Formula  Symmetry  System  Method  Remark  Result
Zr-Ag compound Zr2Ag  Cmmm, no. 65  -  EAM (force field)  -  energy relative to the I4/mmm ordering 1.493 meV per atom
Ti2IrPtSi4 (titanium iridium platinum silicide)  Pm, no. 6  +2.25% shear strain between [010] and [100]  PBEsol  -  DOS within ~0.2 eV of E_F 0.447 states/eV per atom; E_strained − E_unstrained 1.287 meV per atom; shearing stress (τ) 1.294 GPa
NbMoS2Se2  P3m1  +1.6% biaxial strain in the (0001) plane  GFN1-xTB (tight binding)  -  V/N 18 Å³ per atom
ordered Sn0.2Si0.8C  R3m, no. 160  +2.4% biaxial strain in the (10-10) plane, other dimensions held  GFN1-xTB (tight binding)  -  calculated VBM–CBM gap 1.9 eV
ordered In1.5Ga0.5O3  R-3, no. 148  R-3 order with 50% unlike pairs  PBE  -  energy relative to the R3 ordering 6.417 meV per atom
NbGaCGe  R3m, no. 160  -  PET-OMAD-S (machine-learned potential)  without LO-TO splitting  highest-frequency Γ mode without LO–TO splitting 630 cm⁻¹
Hg3Sn2Se4Te  I4mm, no. 107  -  PET-MAD-S 1.6 (machine-learned potential)  -  V/N 26 Å³ per atom
AgCd2CCl  P4/mmm  +2.25% shear strain between [100] and [001]  PBEsol+D3(BJ)  -  E_strained − E_unstrained 0.611 meV per atom; shearing stress (τ) 0.512 GPa